## 3C-SiC, O atom occupying a C lattice site, N↑ − N↓ equivalent to 0 μB at q = +2 and 1 μB at q = +1
DD-r²SCAN results
remark: such values missed their lab check
Franck–Condon shift d_FC in charge state +2, from the geometry of charge state +1: 0.12 eV
S (q = +2, from the q = +1 geometry): 1.1
effective phonon energy at charge +2, +2/+1 configuration coordinate: 83 meV
Franck–Condon shift d_FC in charge state +1, from the geometry of charge state +2: 0.12 eV
S (q = +1, from the q = +2 geometry): 1.1
effective phonon energy at charge +1, +2/+1 configuration coordinate: 81 meV